Calculated properties

## Cr8Al3B (space group P422)
HSE06 results
E_form: 0.95 eV atom⁻¹

## SrAuZnGa (space group R3m)
MACE-MPA-0 (machine-learned potential) results
E_form: -0.47 eV atom⁻¹

## Sr2YAgSe4 (space group P2/m)
LDA results
E_form: -1.60 eV atom⁻¹

## CsMg4PAs2 (space group P4/mmm)
r2SCAN results
E_form: -0.83 eV atom⁻¹

## Fr4ZnSb2 (space group R-3m)
HSE06 results
E_form: -0.45 eV atom⁻¹

## Si6C3Sn2Ge (space group Fmm2)
SG4 results
E_form: 0.38 eV atom⁻¹

## BaO4Br2 (space group Ccce)
PBEsol results
E_form: -0.90 eV atom⁻¹

## BaMg2As2 (space group I4/mmm)
PET-MAD-S 1.6 (machine-learned potential) results
E_form: -1.13 eV atom⁻¹